Computed values

[rev-vdW-DF2] SiI3OCH(CH2N(CH3)2)(CH3) adsorbate on Ni–Si-terminated NiSi(111): shortest N–Si bond length between adsorbate and surface = 2.08 Å, shortest I–Si bond length between adsorbate and surface = 3.01 Å, C-C bond length of the adsorbed species = 1.52 Å, longest C-N bond length in the adsorbate = 1.51 Å, C–O bond length in the adsorbate = 1.45 Å, O–Si bond length in the adsorbate = 1.64 Å